Computed values

Q: What does optB88-vdW give for Li on the Ge site (Li_Ge) in thortveitite-type Sc₂Ge₂O₇ (25% Li)?
A: The M_tot per cell is 2.999 Bohr magnetons and the maximum local spin moment is 0.559 Bohr magnetons.

Task: estimate the r2SCAN+SOC result for the (101̄0) BaPdAg₂In₄ surface in #166 (6.7 Å film).
Answer: mean density of states in a window of roughly ±0.2 eV centred on EF 0.390 states/eV per atom

Q: What does MACE-MPA-0 (machine-learned potential) give for B₇N₅P₂ in #160?
A: The elastic stiffness coefficient c44 is 179.6 GPa, the polycrystalline Poisson's ratio ν (Hill average) is 0.260 and the HV (empirical estimate) is 26.01 GPa.

Q: What does r²SCAN give for Cd on the Ag site (Cd_Ag) in Sr₂AgO₂Br in #166 (1 in 4)?
A: The lattice parameter a is 4.008 angstrom, the c is 30.29 angstrom, the ⟨dNN⟩ (dopant site, 2-fold coordination) is 2.136 angstrom and the relative variation of the volume per atom is 0.999 %.

Task: estimate the HSE result for the (001) AgAl surface in #227 (4.0 Å film) (remark: doubtful: the k-mesh, or the interpolation on it, may be too coarse).
Answer: mean density of states in a window of roughly ±0.2 eV centred on EF 0.327 states/eV per atom

Q: What does HSE03+SOC give for the (010) CsLiPbSe₂ surface in #12 (9.0 Å film)?
A: The ionization potential (IP) is 3.9 eV.

Task: estimate the vdW-DF result for a neutral vacant Ti site (Vac_Ti) in tetragonal BaTiO₃ in #99 (40-atom cell).
Answer: M_tot per cell 3.997 Bohr magnetons and maximum local spin moment 0.515 Bohr magnetons

Q: What does HSE give for Li on the vanadium site (Li_V) in Ta₂VO₆ in #136 (1 in 4) (remark: not the ground state; doubtful: the cell's symmetry or starting geometry may have kept it from a lower structure)?
A: The theoretical largest gap near EF is 1.252 eV and the theoretical gap between the highest occupied and lowest unoccupied levels is 0.000 eV.

Q: What does LDA give for a (100) surface slab of Y₈Ag₂Ga (about 8 Å thick (on the ordered crystal's own axes))?
A: The theoretical band gap Eg is 0.0 eV.

Task: estimate the MEAM (force field) result for the (101̄0) Co₅Ni surface in #189 (11.1 Å film).
Answer: E_surf 2.0 J/m²

Q: What does HSE give for the (100) SrMnNiGe₂ surface in #119 (8.3 Å film)?
A: The work function φ is 3.9 eV.

Task: estimate the r2SCAN+SOC result for the neutral Mg self-interstitial (Mgᵢ) in MgPt₆Bi in #123 (32-atom cell).
Answer: mean density of states in a window of roughly ±0.4 eV centred on EF 0.468 states/eV per atom